DFT results

When Tl-doped 4H-SiC (P6₃mc, 1.3×10²¹ cm⁻³, 2.78% of C sites substituted) (neutral dopant in a periodic supercell, hexagonal site with 4 Si neighbors, undoped r2SCAN lattice parameters, 3m site symmetry, without SOC) is calculated with HSE06 on r²SCAN geometries (remark: not checked against measurements; another form is close in energy, and other methods may prefer it), the shift of the lowest majority-spin VBM-derived level upon doping is -0.192 eV, the weight of the valence band maximum (VBM) state in its lowest split level, majority spin is 81 %, the dopant-induced shift ΔE of the second-lowest sublevel of the majority-spin valence-band edge is 2.042 eV and the VBM spectral weight in the second lowest of its split levels (majority spin) is 10 %.
We ran r²SCAN+rVV10 on rescaled rev-vdW-DF2 geometries on a single Mg_Sc defect 2.6 Å beneath the Sc-terminated ScSi(010) surface (cell axes ordered c < a < b) (remark: the same calculation in rev-vdW-DF2 missed its lab check on pure metals; run without spin, though it may be magnetic; reference state: run without spin, though it may be magnetic) and found that its segregation energy E_seg with respect to the same type of site at a depth of 4.8 Å (negative if this site is favoured) is 0.00 eV.
When F on O's site next to Si on La's site in hexagonal La2O3 (P-3m1) (charge +1, spin 1/2, on the O site with 6 La at a mean 2.73 Å, about C1 symmetry, nucleus: O with 4 La at 2.32 to 2.43 Å, 4.57 Å from the atom with the most spin) is calculated with HSE06 (remark: this charge is never the stable one; the cell is far too small for this state), the isotropic hyperfine parameter a for ¹⁷O is -2.62 MHz, the ¹⁷O anisotropic hfi parameter (A∥ − a)/2 is -4.27 MHz, the ¹⁷O quadrupolar coupling constant CQ is 0.98 MHz, the asymmetry parameter η is 0.84, the site spin magnetisation (Voronoi-cell integration) is 0.080 electrons and the p contribution to the site's PAW-sphere spin magnetisation is 0.017 electrons.
When HfO2 (polar orthorhombic, No. 29) doped with Mg and Nb on 6.25% and 12.5% of the cation sites respectively (fully relaxed, one Hf26Nb4Mg2O64 special quasirandom structure (SQS), single-domain, x_1 along the long axis and x_3 along P, with P referenced to fluorite) is calculated with r²SCAN+rVV10, the clamped-ion contribution to the piezoelectric constant e33 is 0.60 C/m2, the e33, ionic part is -2.07 C/m2 and the clamped-ion component C33 of the elastic tensor is 451 GPa.
When Sn on Ti's site in amorphous TiB2 (mean over sites) is calculated with PBEsol on r²SCAN geometries (remark: not checked against measurements; a learned potential made the glass; other atoms move most in some hops; some hops end in hardly any well; sites were chosen for an easy hop of the host's atom), the barrier to jump into a neighbouring Ti vacancy is 0.97 eV.
When a •N≡Ga2Al dangling bond with an added F, near the interface of SiO2 on polar-face Al0.25Ga0.75N (1.1 Å from the SiO2/N-face Al0.25Ga0.75N(000-1) interface (interface 2), on the Al0.25Ga0.75N side) is calculated with HISS (remark: one site in one model; the site was built around H, so may be tight; a lower structure may be missing; not checked against measurements), the passivation energy ΔE_pass w.r.t. molecular F2 at EF − E_VBM = Eg/2 in Al0.25Ga0.75N (< 0 if exothermic) is -1.30 eV and the passivation reaction energy (negative if exothermic) from HF, releasing 1/2 H2, Fermi level at mid-gap of Al0.25Ga0.75N is 1.74 eV.
When a V_O carrying 2 extra H atoms near the amorphous SiO2/orthorhombic Hf0.5Zr0.5O2(100) interface (1.8 Å from interface 1, on the orthorhombic Hf0.5Zr0.5O2 side) is calculated with TASK (remark: one site in one model; a metastable level in HSE06; the same calculation in HSE06 missed its lab check), the (+1/0) charge transition level above the VBM of orthorhombic Hf0.5Zr0.5O2 is 0.86 eV.
We ran optB88-vdW on rev-vdW-DF2 geometries on an ordered monolayer of the carboxylic acid C8H8O2 (R-COOH → RCOO* + H*, R = benzyl, H* on a surface anion) on uncoated Cu2O(111) substrate (areal density 4.84 nm⁻², 3-molecule supercell) (remark: not checked against measurements; a non-stoichiometric surface may be more stable; not every molecule is bonded to the surface; protons moved, so the layer isn't quite the equation's product; includes a rearrangement of the surface) and found that its average reaction energy per adsorbate (uncoated surface and gas as reference, negative = favourable) is -1.92 eV.